W2TaSi6 (Fmmm, #69) / GGA-PBEsol / lowest zone-center optical phonon frequency (negative if imaginary): 128.7 cm⁻¹ / electron-phonon mass enhancement parameter λ: 0.217 / electronic mean free path at T = 300 K: 12.87 nm
TaCuNi (P63/mmc, #194) / PET-OMat-S (machine-learned potential) / lowest zone-center optical phonon frequency (negative if imaginary): -63.99 cm⁻¹
RuAgO3 (Pmmm, #47) / GGA-PBEsol / lowest zone-center optical phonon frequency (negative if imaginary): 115.0 cm⁻¹
TiRh4Pt (F-43m, #216) / GGA-PBEsol / lowest zone-center optical phonon frequency (negative if imaginary): -133.0 cm⁻¹
B20 NiSi, -2.4% [111] uniaxial strain / PET-OMat-S (machine-learned potential) / lowest zone-center optical phonon frequency (negative if imaginary): 117.0 cm⁻¹
Ba2H2BrI (P4mm) / GGA-PBEsol / lowest zone-center optical phonon frequency (negative if imaginary): 56.16 cm⁻¹ / average high-frequency dielectric constant: 4.448 / long-wavelength index of refraction (isotropic average): 2.109 / linear birefringence (e-ray index minus o-ray index): -0.010
Tl2BaSn2Te4 (C2/m, #12), -3% [010] uniaxial strain / r²SCAN / lowest zone-center optical phonon frequency (negative if imaginary): 21.19 cm⁻¹
Mo2Cu (I4/mmm, #139) / PET-MAD-S 1.6 (machine-learned potential) / lowest zone-center optical phonon frequency (negative if imaginary): 172.2 cm⁻¹
Ca3InAsO3 (P63/mmc) / MACE-MPA-0 (machine-learned potential) / lowest zone-center optical phonon frequency (negative if imaginary): -210.1 cm⁻¹
Ca2Rh3In (R-3m, #166) / GGA-PBEsol / lowest zone-center optical phonon frequency (negative if imaginary): 71.59 cm⁻¹
PbSnTeSe (P21/m, #11) / r²SCAN / lowest zone-center optical phonon frequency (negative if imaginary): -31.10 cm⁻¹
LaPtSi (I41md, #109) / r²SCAN / lowest zone-center optical phonon frequency (negative if imaginary): 68.37 cm⁻¹
wolframite InTaO4, -0.5% (001) biaxial strain / GGA-PBEsol / lowest zone-center optical phonon frequency (negative if imaginary): 105.6 cm⁻¹
ZrPdGe2 (P4/nmm, #129) / SevenNet-l3i5 (machine-learned potential) / lowest zone-center optical phonon frequency (negative if imaginary): 62.41 cm⁻¹
WFeIrRh (I-4m2) / PET-OMat-S (machine-learned potential) / lowest zone-center optical phonon frequency (negative if imaginary): 127.3 cm⁻¹
Ti2Ir2BiSb (P-4m2, #115) / LDA / lowest zone-center optical phonon frequency (negative if imaginary): 76.22 cm⁻¹
Mg5ZnTe6 (P-31m) / PET-MAD-S 1.6 (machine-learned potential) / lowest zone-center optical phonon frequency (negative if imaginary): 48.64 cm⁻¹
Mg4Si3GeN8 (P1, #1) / GGA-PBEsol / lowest zone-center optical phonon frequency (negative if imaginary): 188.0 cm⁻¹ / average high-frequency dielectric constant: 4.567 / long-wavelength index of refraction (isotropic average): 2.137
Re6AlGe (Pm-3, #200) / HISS / lowest zone-center optical phonon frequency (negative if imaginary): 41.23 cm⁻¹
Sr2AgAu4Sb3 (P-4m2) / r²SCAN / lowest zone-center optical phonon frequency (negative if imaginary): -38.51 cm⁻¹
Ag3Pt (I4/mmm, #139) / GGA-PBEsol / lowest zone-center optical phonon frequency (negative if imaginary): 116.4 cm⁻¹ / basal-plane resistivity due to electron-phonon scattering at 300 K: 2.546 μΩ·cm / phonon contribution to the c-axis resistivity at 300 K: 2.383 μΩ·cm / electron-phonon mass enhancement parameter λ: 0.098 / electronic mean free path at T = 300 K: 46.80 nm
ZnInAsSe (R3m) / GGA-PBEsol / lowest zone-center optical phonon frequency (negative if imaginary): 44.79 cm⁻¹ / direction-averaged lattice contribution to the thermal conductivity at 300 K: 9.702 W m-1 K-1 / lattice contribution to the thermal conductivity normal to the c axis at 300 K: 9.233 W m-1 K-1 / lattice thermal conductivity in the c direction at 300 K: 10.64 W m-1 K-1 / Tr(κL)/3 at 300 K with zero isotopic mass variance: 9.838 W m-1 K-1
ZnMoN2 (P63/mmc, #194) / SOGGA11 / lowest zone-center optical phonon frequency (negative if imaginary): 77.53 cm⁻¹
Gd2Cu2GeSn (P-6m2, #187) / HSE06 / lowest zone-center optical phonon frequency (negative if imaginary): -59.28 cm⁻¹
Pb2Sn2SSe3 (Pmm2, #25), -1.5% [010] uniaxial strain / PET-OMat-S (machine-learned potential) / lowest zone-center optical phonon frequency (negative if imaginary): -78.96 cm⁻¹
TaRhRuCu (F-43m, #216) / HSE06 / lowest zone-center optical phonon frequency (negative if imaginary): 152.8 cm⁻¹
TiO2 (I-4, #82), in the GeO2 lattice / r²SCAN / lowest zone-center optical phonon frequency (negative if imaginary): 43.48 cm⁻¹
ordered Cd0.5Zn0.5Se (P63mc, #186) / r²SCAN / lowest zone-center optical phonon frequency (negative if imaginary): 30.52 cm⁻¹ / direction-averaged lattice contribution to the thermal conductivity at 300 K: 5.412 W m-1 K-1 / lattice contribution to the thermal conductivity normal to the c axis at 300 K: 5.709 W m-1 K-1 / Tr(κL)/3 at 300 K with zero isotopic mass variance: 5.547 W m-1 K-1
HfVF6 (Fm-3m, #225), in the HfNbF6 lattice / GGA-PBEsol / lowest zone-center optical phonon frequency (negative if imaginary): 85.81 cm⁻¹
Ta2NbWCu2 (Cmmm, #65) / MACE-MPA-0 (machine-learned potential) / lowest zone-center optical phonon frequency (negative if imaginary): 47.02 cm⁻¹
PoGa2S4 (I4/m, #87), +3.6% (001) biaxial strain / r²SCAN / lowest zone-center optical phonon frequency (negative if imaginary): 87.75 cm⁻¹ / average high-frequency dielectric constant: 6.208 / long-wavelength index of refraction (isotropic average): 2.492 / linear birefringence (e-ray index minus o-ray index): -0.394
CaZrIr2 (P4/mmm, #123), -3% (001) biaxial strain / GGA-PBEsol / lowest zone-center optical phonon frequency (negative if imaginary): 88.22 cm⁻¹